| formula | theory | remark | result |
|---|---|---|---|
| cyclo[C(CH)CCCHCH]* on D0₂₃-ZrAl3(110), Al termination | rev-vdW-DF2 | - | shortest adsorbate-to-substrate C–Al bond distance 2.00 Å; shortest adsorbate-to-substrate C–Zr bond distance 2.30 Å; d_max(C-H) within the adsorbate 1.10 Å; max. C-C bond length (adsorbate) 1.53 Å |
| Si(CH3)2(CHCH2) adsorbed on Al/Cu-terminated η2-CuAl(001) (axes b < c < a) | rev-vdW-DF2 | - | shortest adsorbate-to-substrate C–Al bond distance 2.03 Å; shortest adsorbate-to-substrate Si–Al bond distance 2.49 Å; d(C–C) in the adsorbate 1.54 Å; d_max(C-Si) within the adsorbate 1.90 Å |
| CH2C(O)CHC(ads) on Ni2Al3(10-11) with Al termination | rev-vdW-DF2 | - | shortest adsorbate-to-substrate C–Al bond distance 2.06 Å; shortest adsorbate-to-substrate O–Al bond distance 1.95 Å; max. C-C bond length (adsorbate) 1.50 Å; C–H bond length in the adsorbate 1.10 Å; C–O bond length in the adsorbate 1.37 Å |
| CH3CHCH2NCH3 adsorbed on Al/Cu-terminated θ-CuAl2 (101) slab | rev-vdW-DF2 | the surface itself rearranges | shortest adsorbate-to-substrate C–Al bond distance 2.01 Å; shortest adsorbate-to-substrate N–Al bond distance 1.95 Å; shortest adsorbate-to-substrate N–Cu bond distance 2.06 Å; d(C–C) in the adsorbate 1.53 Å; d_max(C-N) within the adsorbate 1.50 Å |